DFT results

[PBEsol] In2BSb3 (space group Imm2), (100) surface, 6.3 Å film: density of electronic states g(E) within roughly 0.2 eV on either side of the Fermi level = 0.265 states/eV per atom